Calculated properties

Ir(111) on top of scheelite-type SrMoO₄(112) by r2SCAN+rVV10 (remark: this method failed a lab check: a work of adhesion's change between two substrates) => work of interfacial separation per unit area 0.77 J m⁻², W_adh (upper limit 2 × metal surface energy) 0.77 J m⁻², contact angle θ 137 degrees
cubic Ni₃Ge(100) grown on triclinic HfZrO₄(001) [baddeleyite (001)] by r2SCAN+rVV10 (remark: this method failed a lab check: work of separation) => interface separation energy 2.18 J m⁻²
hexagonal PbI₂(0001) [4H polytype] grown on InSe(0001) [P6̄m2] by r2SCAN+rVV10 => interface separation energy 0.17 J m⁻², closest atomic contact across the interface 3.76 Å, interfacial dipole energy -0.06 eV
cubic ZrRh₃(111) grown on α-Ti₃SiC₂(0001) by r2SCAN+rVV10 => interface separation energy 5.15 J m⁻², closest atomic contact across the interface 2.34 Å, contact potential -0.31 eV